First-principles data

r²SCAN gives an added K atom in a-InGaZnO4 (charge +1, mean over cells) (remark: a learned potential made the glass) a Bader charge of K (at the transition state of migration) of 0.79 e, a net spin moment (at the transition state of migration) of 0 μB, a distance from K to its nearest atom (at the transition state of migration) of 2.37 Å and a strain energy of the glass (at the transition state of migration) of 2.85 eV.
rev-vdW-DF2 predicts that an adlayer of dmap on Ni(111) (0.85 nm² cell, dmap: 1-dimethylamino-2-propoxide) has a work function (1.2 per nm²) of 3.64 eV, a mean Bader charge per adsorbate (1.2 per nm²) of -0.46 e, a work function (2.4 per nm²) of 3.33 eV, a mean Bader charge per adsorbate (2.4 per nm²) of -0.52 e, a work function (3.5 per nm²) of 3.08 eV and a mean Bader charge per adsorbate (3.5 per nm²) of -0.54 e.
GGA-PBEsol gives MoBe12 (#139) (r2SCAN structure) a ballistic conductance per area (across the (001) plane) of 0.448 ×10¹⁵ S/m², a ballistic conductance per area (across the (100) plane) of 0.308 ×10¹⁵ S/m², a ballistic conductance per area (across the (110) plane) of 0.320 ×10¹⁵ S/m², a ballistic conductance per area (across the (101) plane) of 0.417 ×10¹⁵ S/m² and a ballistic conductance per area (across the (111) plane) of 0.400 ×10¹⁵ S/m².
optB88-vdW//r²SCAN+rVV10 gives the reaction O-H* + SiH3Me → O-SiH2Me* + H2 (SiH3Me = methylsilane) on amorphous Si2N2O with 1.7 NH2, 3.4 OH and 3.4 NH per nm² (1.18 nm² cell) (remark: not checked against measurements; its edge-sharing tetrahedra may be unusually reactive; one patch of a glass that a learned potential made; the gaseous product is hardly bound there; the slab has a lower form) a reaction energy (from the separated reactants to the adsorbed products) of -1.14 eV.
harmonic transition-state theory on optB88-vdW//rev-vdW-DF2 predicts that the reaction cyclo[CH(SiCl)CHCHCHCH]* → cyclo[CH(Si)CHCHCHCH]* + Cl* on Si/Ti-terminated C54-TiSi2(131) (axes a < b < c) (remark: the same calculation in rev-vdW-DF2 missed its lab check on barriers; the barrier may be too low, as DFT didn't follow the whole path) has a log10 of the forward rate constant in s⁻¹ (200 °C) of 8.7, a log10 of the forward rate constant in s⁻¹ (300 °C) of 9.4, a log10 of the forward rate constant in s⁻¹ (400 °C) of 9.9 and a log10 of the backward rate constant in s⁻¹ (300 °C, per site at unit coverages) of -0.6.
HSE06 on r²SCAN geometries gives an In atom (bonded to 5 O; 3.52 Å from the defect) at an O vacancy (charge +2; the missing O was bonded to 1 Ga and 3 Zn; nearest metals Zn at 1.8 Å, Ga at 2.0 Å, Zn at 2.8 Å, Zn at 2.8 Å and In at 3.5 Å) in amorphous InGaZnO4 of low density (5.24 g/cm³) (remark: such values missed their lab check, which had only other elements; a learned potential made the glass; includes a lasting rearrangement of the glass) a quadrupole coupling C_Q of ¹¹⁵In of 250 MHz.
ωB97M-V/SMD//B3LYP-D4 gives the aqueous cleavage of the Si-H bond of Si(OSiH3)3-H (a cluster model of silicon's native oxide) by water (helped by H3PO4) (3 further explicit waters, etchant at 1 mol/L, associative path) (remark: this method missed its lab check; in ωB97M-V/SMD it lies below a neighboring minimum, so is no barrier from that side) a Gibbs energy of the first transition state relative to the separated reactants (Si-O forms, 25 °C) of 68.8 kJ/mol.
rev-vdW-DF2//r²SCAN+rVV10 predicts that tetrakis(dimethylamido)hafnium adsorbed on a full inhibitor layer of bis(dimethylamino)dimethylsilane (bound by SiMe2(NMe2)2 + H* → SiC4H12N* + C2H7N; 2.0 per nm²), less one molecule per cell, on β-Si3N4(0001) surface terminated with 6.0 OH nm⁻² and 6.0 NH nm⁻² (1.50 nm² cell) (remark: not checked against measurements; the slab has a lower form) has a molecular adsorption energy (negative if bound) of -1.01 eV.
ωB97M(2)//PBE0-D3(BJ) predicts that the gas-phase reaction Cu(hfac)2(PH3) → Cu(hfac)2 + PH3 (hfac: hexafluoroacetylacetonato) (remark: this method missed its lab check) has a bond dissociation enthalpy at 298 K of 25.8 kJ/mol.
LAK on r²SCAN geometries gives an In atom (bonded to 5 O; 3.95 Å from the defect) at an O vacancy holding one H (charge -1; as H on metal; the missing O was bonded to 3 In; nearest metals In at 1.8 Å, In at 1.9 Å, In at 2.2 Å, In at 3.5 Å and In at 3.5 Å) in amorphous In2O3 (remark: such values missed their lab check, which had only other elements; a learned potential made the glass; it may ionize in a larger cell; metals trap two of the electrons, and in HSE06 such forms are almost never as stable as charge +1) a quadrupole coupling C_Q of ¹¹⁵In of 224 MHz.
LAK ΔSCF on r²SCAN geometries predicts that an O atom (neighbours Ga at 1.89 Å (which has 5 O), In at 2.02 Å (6 O), In at 2.19 Å (5 O)) in indium gallium oxide (amorphous, 1 In per 1 Ga) (defect-free, quenched sample 1) (remark: not checked against measurements; a learned potential made the glass) has a core-level O 1s binding-energy shift (relative to its element's mean in the defect-free film) of -0.58 eV.
r²SCAN predicts that interstitial O in amorphous In-Ga-Zn oxide (In:Ga:Zn = 3:2:1) (charge -2, as an oxide ion, with O bonded to Ga at 1.87 Å, Ga at 2.03 Å, In at 2.17 Å, In at 2.53 Å) (remark: a learned potential made the glass) has a highest harmonic wavenumber of the defect's atoms, with the host held of 589 cm-1 and a Bader charge of that O of -1.32 e.
transition-state theory on optB88-vdW//r²SCAN+rVV10 gives bis(tert-butylimido)bis(dimethylamido)molybdenum adsorbed on a full inhibitor layer of acetylacetone (enol) (bound by Hacac → C5H7O2* + ½ H2; 3.3 per nm²), less one molecule per cell, on bare molybdenum(110) (1.54 nm² cell, gas at 10 Pa) (remark: not checked against measurements; with estimated vibrations) a log10 of the equilibrium fractional coverage by the intact molecule, ignoring reactions (250 °C) of -5.8.
HSE06 on r²SCAN geometries gives a Zn atom (bonded to 4 O at 1.92 to 2.02 Å) (the lower in coupling of 2 such) in gallium zinc oxide (amorphous, 1 Ga per 2 Zn) (defect-free, quenched sample 1) (remark: such values missed their lab check; a learned potential made the glass) a quadrupole coupling C_Q of ⁶⁷Zn of -13.7 MHz.
r²SCAN-D4//ωB97X-D3(BJ) predicts that the gas-phase dissociative ionization e⁻ + Mo(PhEt)(CO)3 → Mo(PhEt)(CO)2 + CO⁺ + 2 e⁻ (PhEt: ethylbenzene) (remark: not checked against measurements) has a thermochemical threshold energy at 0 K of 16.33 eV.
PBEsol (partly with r²SCAN force constants) + T-matrix and Boltzmann transport predicts that a Hf substitutional in c-Si (neutral, Hf relaxed off the site, 1e20 defects/cm³) (remark: the same calculation in r2SCAN missed its lab check; from a small supercell, whose images affect the defect strongly) has a mean phonon-defect scattering rate (1 THz) of 2.2 ns⁻¹, a mean phonon-defect scattering rate (1.5 THz) of 110 ns⁻¹, a mean phonon-defect scattering rate (2 THz) of 380 ns⁻¹, a mean phonon-defect scattering rate (3 THz) of 200 ns⁻¹, a mean phonon-defect scattering rate (4 THz) of 160 ns⁻¹ and a mean phonon-defect scattering rate (6 THz) of 150 ns⁻¹.
GGA-PBEsol predicts that the band of the bend of OH bonded to two Hf (the 3rd highest in wavenumber of 5 such; 3 modes per cell) on amorphous HfO2 with 6.7 OH per nm² (1.2 nm² cell) (remark: not checked against measurements; one small patch, and a learned potential made the glass) has an infrared intensity (per cell, field normal to the surface) of 42 km/mol.
PBE0-D3(BJ) gives gaseous CH3N(CH3)CHO a shortest C-H distance of 1.090 Å, a longest C-H distance of 1.10 Å, a shortest C-N distance of 1.350 Å, a longest C-N distance of 1.44 Å and a C-O distance of 1.21 Å.
rev-vdW-DF2//r²SCAN+rVV10 gives the reaction Ru(dmbd)(CO)3 → Ru(dmbd)(CO)2* + CO (Ru(dmbd)(CO)3 = tricarbonyl(2,3-dimethylbutadiene)ruthenium) at a full inhibitor layer of (dimethylamino)trimethylsilane (bound by SiMe3(NMe2) + H* → SiC3H9* + C2H7N; 0.7 per nm²) on methylated amorphous SiO2 with 2.8 Si-CH3/nm² and 1.4 OH/nm² (model of SiOCH) (1.45 nm² cell) (remark: not checked against measurements; a product has no bond to the surface, and might desorb; one patch of a glass that a learned potential made; the slab may have a lower form) a reaction energy (from the separated reactants to the adsorbed products) of 1.17 eV and a reaction energy (from the separated reactants to the separated products) of 1.32 eV.
optB88-vdW on rev-vdW-DF2 geometries predicts that an ordered monolayer of the sulfonic acid C4H10O3S (R-SO3H → RSO3* + ½ H2, R = butyl) on bare W(110) (4.72 molecules per nm², 1 per cell) (remark: not checked against measurements; noisy by about 0.05 eV) has a work function of the uncoated surface of 5.07 eV.
RPBE//rev-vdW-DF2 predicts that H2 adsorbed on Rh(111) precovered with 1.3 acac per nm² (1.57 nm² cell, acac: acetylacetonate) (remark: the same calculation in rev-vdW-DF2 missed its lab check on clean surfaces; it may split as it lands; the clean surface's cell may differ in width) has a change in adsorption energy from the clean surface (positive if weaker) of 0.05 eV.
ωB97M(2)//PBE0-D3(BJ) predicts that the gas-phase reaction ZnMe(CH2tBu) → ZnMe + CH2tBu (remark: the same calculation in ωB97M-V missed its lab check) has a bond dissociation enthalpy at 298 K of 303.3 kJ/mol.
scalar-relativistic LDA gives the isolated neutral P–Cd diatomic system (lowest electronic state found, spin-unrestricted) (remark: unlike r2SCAN's) a net number of unpaired spins (2.2 Å apart) of 1.
DD-RSH-CAM predicts that Mo on Cd's site in zinc-blende CdS (F-43m) has a highest stable charge of 2 e and a lowest stable charge of 0.00 e.